DFT results

LiTa2NbO8 (Cm) by DFT-r2SCAN -> mean clamped-ion dielectric constant 4.274, n_avg (long-wavelength limit, mean over directions) 2.067
BaSrMg (F-43m), with the lattice vectors of BaSrIn by DFT-PBEsol -> density of states within about 0.2 eV of the Fermi energy 1.539 states/eV per atom, mean magnitude of the group velocity on the Fermi surface 2.796 10⁵ m/s, intraband plasma frequency ωp (isotropic average) 2.675 eV, direction-averaged ρλ 19.81 10⁻¹⁶ Ω m²